Computed values

DFT-HSE06 run on PrOI (P4/nmm), holes finished: Seebeck coefficient at 900 K (doping 1e+18 per cm³) = 787 μV/K, Seebeck coefficient at 900 K (doping 1e+19 per cm³) = 588 μV/K, Seebeck coefficient at 900 K (doping 1e+20 per cm³) = 391 μV/K, Seebeck coefficient at 900 K (doping 1e+21 per cm³) = 202 μV/K